{"compound": "amorphous Si3N4 film surface with NH2 and NH site densities of 4.3 and 4.3 nm⁻², respectively", "system": "reaction N-H* + AlHMe2 → N-AlHMe* + CH4 (AlHMe2 = hydridodimethylaluminium), at a gas pressure of 10 Pa, in a 1.16 nm² simulation cell", "method": "transition-state theory on HSE06-D3(BJ)//r2SCAN+rVV10", "remark": "r2SCAN+rVV10 missed its lab check on sticking probabilities; a higher saddle may lie on the way; its edge-sharing tetrahedra may be unusually reactive; one patch of a glass that a learned potential made; the slab has a lower form; with estimated vibrations", "log10 of the rate constant from the adsorbed state in s⁻¹ at 250 °C": 1.9}
{"compound": "methylated amorphous SiO2 with 2.8 × 10¹⁴ Si-CH3/cm² and 1.4 × 10¹⁴ OH/cm² (SiOCH model)", "system": "reaction Ru(dmbd)(CO)3 → Ru(dmbd)(CO)2* + CO (Ru(dmbd)(CO)3 = tricarbonyl(2,3-dimethylbutadiene)ruthenium) at a full inhibitor layer of bis(dimethylamino)dimethylsilane (bound by SiMe2(NMe2)2 + H* → SiC4H12N* + C2H7N; 0.7 per nm²), at a gas pressure of 10 Pa, in a 1.45 nm² simulation cell", "method": "transition-state theory on ωB97M-V//r2SCAN+rVV10", "remark": "not checked against measurements; from a constrained structure, not a true saddle; one patch of a glass that a learned potential made; the constraint may raise the top; the slab may have a lower form; the true top may be higher; with estimated vibrations", "log10 of the rate constant from the adsorbed state in s⁻¹ at 250 °C": -12.9}
{"compound": "amorphous HfO2 with 6.7 OH per 100 Å² of surface", "system": "reaction O-H* + HfCp(NMe2)3 → O-Hf(C5H5)(NMe2)2* + HNMe2 (HfCp(NMe2)3 = (cyclopentadienyl)tris(dimethylamido)hafnium) at a full inhibitor layer of pyrrole (bound by pyrrole + OH* → C4H4N* + H2O; 3.3 per nm²), at a gas pressure of 10 Pa, in a 1.19 nm² simulation cell", "method": "transition-state theory on ωB97M-V//r2SCAN+rVV10", "remark": "not checked against measurements; one patch of a glass that a learned potential made; with estimated vibrations", "log10 of the rate constant from the adsorbed state in s⁻¹ at 250 °C": -10.1}
{"compound": "clean (110) facet of W", "system": "reaction [C2H3O2]* + Hf(NEtMe)4 → NEtMe* + [C2H3O2]Hf(NEtMe)3* (Hf(NEtMe)4 = tetrakis(ethylmethylamido)hafnium) at a full inhibitor layer of acetic acid (bound by AcOH → C2H3O2* + ½ H2; 7.4 per nm²), less one molecule per cell,, at a gas pressure of 10 Pa, in a 1.48 nm² simulation cell", "method": "transition-state theory on optB88-vdW//r2SCAN+rVV10", "remark": "not checked against measurements; from a constrained structure, not a true saddle; with estimated vibrations", "log10 of the rate constant from the adsorbed state in s⁻¹ at 250 °C": -32.2}
{"compound": "amorphous Al2O3 with 7.2 OH per nm²", "system": "reaction O-H* + Ru(tmm)(CO)3 → O-Ru(CO)3(tmm·H)* (Ru(tmm)(CO)3 = tricarbonyl(trimethylenemethane)ruthenium) at a full inhibitor layer of aniline (bound by aniline + OH* → C6H6N* + H2O; 4.5 per nm²), 1.11 nm² cell, gas at 10 Pa", "method": "transition-state theory on HSE06-D3(BJ)//r2SCAN+rVV10", "remark": "not checked against measurements; from a constrained structure, not a true saddle; one patch of a glass that a learned potential made; the slab has a lower form; with estimated vibrations", "log10 of the rate constant from the adsorbed state in s⁻¹ at 250 °C": -71.3}
{"compound": "clean (110) facet of Mo", "system": "reaction Ru(EtCp)2 → Ru(EtCp)* + EtCp* (Ru(EtCp)2 = bis(ethylcyclopentadienyl)ruthenium) at a full inhibitor layer of butanethiol (bound by BuSH → C4H9S* + ½ H2; 5.9 per nm²), less one molecule per cell,, at a gas pressure of 10 Pa, in a 1.54 nm² simulation cell", "method": "transition-state theory on optB88-vdW//r2SCAN+rVV10", "remark": "not checked against measurements; from a constrained structure, not a true saddle; the inhibitors move aside, over an unknown barrier; the top may be a constrained point on the way into the layer; with estimated vibrations", "log10 of the rate constant from the adsorbed state in s⁻¹ at 250 °C": -18.2}
{"compound": "clean (0001) facet of Ru", "system": "reaction HfCp(NMe2)3 → Hf(C5H5)(NMe2)2* + NMe2* (HfCp(NMe2)3 = (cyclopentadienyl)tris(dimethylamido)hafnium) at a full inhibitor layer of butanal (bound by butanal → C4H7O* + ½ H2; 3.8 per nm²), less one molecule per cell,, at a gas pressure of 10 Pa, in a 1.57 nm² simulation cell", "method": "transition-state theory on optB88-vdW//r2SCAN+rVV10", "remark": "not checked against measurements; from a constrained structure, not a true saddle; the inhibitors move aside, over an unknown barrier; the top may be a constrained point on the way into the layer; with estimated vibrations", "log10 of the rate constant from the adsorbed state in s⁻¹ at 250 °C": -1.1}